{"compound": "amorphous indium-gallium oxide (2:1 In:Ga)", "system": "O atom (bonded to 3 In at 2.04 to 2.09 Å), melt-quench model no. 8, without defects", "method": "r²SCAN with semicore states", "remark": "such values missed their lab check; a learned potential made the glass", "¹⁷O C_Q [MHz]": 5.25}
{"compound": "tetragonal (P42/nmc) Hf0.5Zr0.5O2 with Ca on 3.12% of the cation sites and Ta on 6.25% of the cation sites", "system": "stress-free, one quasi-random Zr15Hf14Ta2CaO64 cell", "method": "r²SCAN+rVV10", "remark": "not checked against measurements; the tetragonal cell is distorted, and is tetragonal only on average", "bulk modulus (Voigt–Reuss–Hill average) [GPa]": 225, "G_H [GPa]": 74}
{"compound": "homogeneous gas-phase step Sb(N(CH₃)₂)3 + H ⟶ H₂ + Sb(CH₃NCH₂)(N(CH₃)₂)2", "method": "transition-state theory with Eckart tunneling on PW6B95-D3(BJ)//ωB97X-D3(BJ)", "log10 of the high-pressure-limit rate constant (cm³ molecule⁻¹ s⁻¹) at 100 °C": -10.7, "log10 of the high-pressure-limit rate constant (cm³ molecule⁻¹ s⁻¹) at 200 °C": -10.7, "log10 of the high-pressure-limit rate constant (cm³ molecule⁻¹ s⁻¹) at 300 °C": -10.6, "log10 of the high-pressure-limit rate constant (cm³ molecule⁻¹ s⁻¹) at 400 °C": -10.5}
{"compound": "titanium substituting for cobalt at the coincidence interface between Si-terminated CoSi₂(111) and Si-terminated 3C-SiC(111)", "system": "one solute atom per 1.10 nm², with SiC strained 1.5% and 1.5% to fit a 9:13 surface-cell match at 13.9° rotation", "method": "DFT-r2SCAN", "remark": "this method missed its lab check; an idealized interface, with no sites tried inside the SiC; may depend strongly on the coverage; includes a transfer of charge that parted faces wouldn't have", "Rice-Wang ΔW_sep per solute, solute retained on the cleaved SiC surface (< 0 embrittling) [eV]": 0.62, "change in Griffith work of interfacial separation due to the solute, per unit area, solute on the SiC free surface after cleavage [J m⁻²]": 0.09}
{"compound": "reaction Rh(hfac)(CO)2* → Rh(CO)2* + hfac* on Rh(111) precovered with 2.5 CH3 per nm²", "system": "1.57 nm² cell, hfac: hexafluoroacetylacetonate", "method": "harmonic transition-state theory on RPBE//rev-vdW-DF2", "remark": "the barrier may be too high, as the path starts above the reactants' lowest state; the search may have missed a lower arrangement of the layer; may be too fast, as any rise to the separated fragments isn't counted", "log10 of the forward rate coefficient in s⁻¹ at 200 °C": 6.9, "log10 of the forward rate coefficient in s⁻¹ at 300 °C": 8.1, "log10 of the forward rate coefficient in s⁻¹ at 400 °C": 9.0, "log10(s_r) at 300 °C, with s_r the reactive sticking coefficient without blocking by the layer": -7.7}
{"compound": "bare Ge(100) in the p(2×2) buckled-dimer reconstruction", "system": "surface Ge atom (bonded to 3 Ge, and to Cl of the adsorbate; 0.6 Å below the adsorbate-free surface's top heavy atom; one of 3 alike) beside reacted GeCl4 (split into Cl2Ge (on Ge) and 2 × Cl (on Ge)), coverage = 0.78/nm2", "method": "r²SCAN on r²SCAN+rVV10 geometries", "remark": "other products may be lower", "Bader charge on Ge in the ground state [e]": 0.27, "Ge Bader charge (core-hole state, incl. hole charge) [e]": 0.00, "difference between the highest and lowest initial-state Ge 3d5/2 shifts of like atoms [eV]": 0.08}
{"compound": "amorphous gallium-zinc oxide (1:2 Ga:Zn)", "system": "O atom (bonded to 1 Ga and 3 Zn; 3.82 Å from the defect) at an O vacancy (charge +2; the missing O was bonded to 1 Ga and 3 Zn; nearest metals Zn at 2.1 Å, Zn at 2.3 Å, Zn at 2.5 Å, Ga at 3.1 Å and Zn at 3.3 Å)", "method": "LAK on r²SCAN geometries", "remark": "such values missed their lab check; a learned potential made the glass; includes a lasting rearrangement of the glass", "¹⁷O C_Q [MHz]": 1.40}
{"compound": "Si(100)-(2×1), with one NH2 and one H on each dimer, and every NH2 on the same side of the row", "system": "etch step (*Si)2(*SiH)Si(NH2) + HBr(g) → (*Si)2(*SiH)SiBr + NH3(g) (HBr replacing NH2), 1.18 nm² cell", "method": "HSE06-D3(BJ)//r²SCAN+rVV10", "remark": "r2SCAN+rVV10 missed its lab check on barriers; a higher saddle may lie on the way; a lower path may exist; the saddle covers only a later part of the step; the saddle covers only part of the step", "reverse activation energy relative to the adsorbed products [eV]": 0.49}
{"compound": "Ti₂N", "space_group": "P4₂/mnm", "system": "interstitial antimony diffusion", "method": "RPBE on r²SCAN geometries", "remark": "not checked against measurements", "migration barrier E_m (∥ [001]) [eV]": 0.73, "migration energy for three-dimensional diffusion [eV]": 1.98, "transition-state solution energy of Sb, highest saddle, vs. elemental bulk Sb [eV]": 6.43}
{"compound": "monoclinic HfO₂", "system": "(Si_Hf + W_Hf) complex, total spin moment of 1 μB in the +1 charge state and 2 μB in the 0 charge state, with a metastable structure in the +1 charge state", "method": "DFT-HSE06", "remark": "such energies were too low in their lab check", "vertical photoluminescence energy for electron capture at charge +1 [eV]": 1.44, "vertical photoionisation energy for electron release from charge state 0 [eV]": 3.28}
{"compound": "bare Co(0001) surface", "system": "C atom (bonded to H and 2 C, and to 2 Co of the surface; one of 2 alike) of intact adsorbed thiophene, coverage = 1.19/nm2", "method": "r²SCAN ΔSCF on r²SCAN+rVV10 geometries", "remark": "not checked against measurements; at best metastable, as a reacted form is lower", "core-level C 1s binding-energy shift (relative to C bonded to H and 2 C in gaseous thiophene, after adding the adsorbate-free surface's work function) [eV]": -0.83, "initial-state part of the C 1s shift (relative to C bonded to H and 2 C in gaseous thiophene, after adding the adsorbate-free surface's work function) [eV]": 2.26, "final-state (screening) part of the C 1s shift (relative to C bonded to H and 2 C in gaseous thiophene, after adding the adsorbate-free surface's work function) [eV]": -3.09}
{"compound": "gas-phase protolysis Al(N(CH₃)₂)3 + PH₃ → Al(N(CH₃)₂)2(PH₂) + HN(CH₃)₂", "method": "ωB97X-D3(BJ)", "ΔS‡ (298 K, 1 bar, singlet path, vs. separated reactants) [J/(mol K)]": -137.0, "ZPVE term in the enthalpy barrier for the singlet channel with respect to infinitely separated reactants [kJ/mol]": -1.6}
{"compound": "Ru₂Al₃", "space_group": "I4/mmm", "system": "self-supporting film (orientation (101), thickness 0.36 nm), 6-layer slab, Al-terminated on both sides, outermost Al–Al interlayer spacing 0.58 Å before relaxation, transport along [010] at 300 K", "method": "PBEsol + non-self-consistent spin-orbit coupling on rescaled r²SCAN geometries", "remark": "not checked against measurements; partly reconstructed from the ideal cut", "ballistic conductance per width G/W at -0.2 eV relative to the Fermi level [G₀/nm]": 3.52, "ballistic conductance per width G/W at -0.1 eV relative to the Fermi level [G₀/nm]": 3.33, "ballistic conductance per width G/W at +0.1 eV relative to the Fermi level [G₀/nm]": 2.74, "ballistic conductance per width G/W at +0.2 eV relative to the Fermi level [G₀/nm]": 2.63}
{"compound": "the gas-phase protolysis WOClI3 + HI → WOI4 + HCl", "method": "ωB97M-V//ωB97X-D3(BJ)", "Eckart-barrier tunneling enhancement factor at the highest saddle point at 100 °C": 1.1, "Eckart-barrier tunneling enhancement factor at the highest saddle point at 200 °C": 1.1, "Eckart-barrier tunneling enhancement factor at the highest saddle point at 300 °C": 1.1, "Eckart-barrier tunneling enhancement factor at the highest saddle point at 400 °C": 1}
{"compound": "bare (100) surface of TiC", "system": "ordered monolayer of the thiol C4H10S (R-SH → RS* + ½ H2, R = butyl)", "method": "r²SCAN+rVV10 on rev-vdW-DF2 geometries", "remark": "not checked against measurements; a small difference, which magnifies errors", "differential reaction energy per molecule from 3.57 to 4.29 molecules/nm² (negative = favorable) [eV]": 0.3, "differential reaction energy per molecule from 4.29 to 5.36 molecules/nm² (negative = favorable) [eV]": -0.9}
{"compound": "reaction Ni(CH2CHCH2)(Cp)* → Ni(cyclo[CCHCHCHCH])(CH2CHCH2)* + H* on Ni/Si-terminated NiSi(111) precovered with 7.8 Ni per nm²", "system": "surface cell area 1.16 nm²", "method": "RPBE//rev-vdW-DF2", "transition-state energy referenced to the vapour-phase reactant [eV]": -0.72}
{"compound": "cristobalite-like GeSe₂", "space_group": "I4̄2d", "system": "Bi_Se defect", "method": "DFT-HSE06", "remark": "not checked against measurements", "full width at half maximum of the emission band at 300 K for hole capture at charge -1 [eV]": 0.39}
{"compound": "amorphous indium gallium zinc oxide with an atomic ratio of In:Ga:Zn = 1:1:2", "system": "O atom (of a hydroxyl; neighbours Zn at 1.98 Å (which has 4 O), In at 2.24 Å (6 O), In at 2.39 Å (6 O); H at 0.968 Å; 0.97 Å from the defect) at interstitial H (charge -1; as a hydroxyl; nearest metals Zn at 2.4 Å, In at 2.6 Å, In at 2.7 Å, Ga at 2.9 Å and Zn at 2.9 Å)", "method": "HSE06 on r²SCAN geometries", "remark": "such values missed their lab check; a learned potential made the glass; it may ionize in a larger cell; metals trap two of the electrons, and in HSE06 such forms are almost never as stable as charge +1; includes a lasting rearrangement of the glass", "¹⁷O C_Q [MHz]": -6.52, "quadrupole asymmetry parameter η": 0.04}
{"compound": "α-cristobalite SiO2(101) with 4.9 OCH3 per nm²", "system": "one impact of a neutral 25 eV Ar atom, incident along the normal, aimed at a point 0.1 Å from the highest Si atom, on a line that passes 1.24 Å from H 1.9 Å above the top and 1.33 Å from C 0.8 Å above the top, slab at 0 K", "method": "RPBE on r²SCAN geometries", "remark": "not checked against measurements; one trajectory, not a mean", "post-impact energy of the relaxed slab and all species leaving it, kinetic energy excluded, with respect to the original slab and the isolated projectile [eV]": 0.42}
{"compound": "one niobium atom on an unsupported, defect-free monolayer of 1T-HfSe₂", "system": "adatom binding site, substrate supercell of 48 atoms", "method": "HSE06+rVV10 on r²SCAN+rVV10 geometries", "top filled electronic level, measured from the vacuum level on the side where the atom sits [eV]": -5.32, "energy of the lowest unoccupied state referenced to the atom-side vacuum level [eV]": -4.66}
{"compound": "bare rutile TiO2(110)", "system": "ordered monolayer of the alcohol C10H5F17O (R-OH → RO* + H*, R = 1H,1H,2H,2H-perfluorodecyl, H* on a surface anion)", "method": "r²SCAN+rVV10 on rev-vdW-DF2 geometries", "remark": "not checked against measurements; sensitive to the slab's thickness; a small difference, which magnifies errors; at one density or more, protons moved, so the layer isn't quite the equation's product", "differential reaction energy per molecule from 2.61 to 3.49 molecules/nm² (negative = favorable) [eV]": -2.3}
{"compound": "amorphous Ga-Zn oxide (Ga:Zn = 1:1)", "system": "Ga atom (neighbours O at 1.85, 1.85 and 1.92 Å; H at 1.54 Å; nearest metal Ga at 3.08 Å; 1.54 Å from the defect) at an O vacancy holding two H (charge 0; as two H on metals; the missing O was bonded to 2 Ga and 1 Zn; nearest metals Ga at 1.7 Å, Ga at 2.9 Å, Ga at 3.1 Å, Zn at 3.6 Å and Ga at 3.7 Å)", "method": "HSE06 ΔSCF on r²SCAN geometries", "remark": "not checked against measurements; a learned potential made the glass; includes a lasting rearrangement of the glass", "Ga 2p chemical shift in binding energy, referenced to the average of all Ga sites in the defect-free film [eV]": -0.25}
{"compound": "the reaction Ir(CH2CHCH2)3* → Ir(CH2CHCH2)2(CH2CHCH)* + H* on Ir(111) precovered with 5.6 NH per nm²", "system": "1.61 nm² cell", "method": "r²SCAN+rVV10//rev-vdW-DF2", "remark": "the same calculation in rev-vdW-DF2 missed its lab check on clean surfaces' barriers; the layer has a lower arrangement that the search missed; the search may have missed a lower arrangement of the layer; the clean surface was searched harder than the layer; it binds differently on the clean surface", "change in transition-state energy from the clean surface, with both energies relative to the gas [eV]": 1.29}
{"compound": "reaction Ru(EtCp)(dmpd)* → Ru(EtCp)* + dmpd* on Ru(10-15) precovered with 5.9 NH per nm²", "system": "1.69 nm² cell, dmpd: 2,4-dimethylpentadienyl", "method": "rev-vdW-DF2", "remark": "this method missed its lab check on clean surfaces' barriers; the layer rearranges into a higher form than its reference, and a lower one may exist; the search may have missed a lower arrangement of the layer; the clean surface was searched harder than the layer", "change in transition-state energy from the clean surface, with both energies relative to the gas [eV]": 2.65}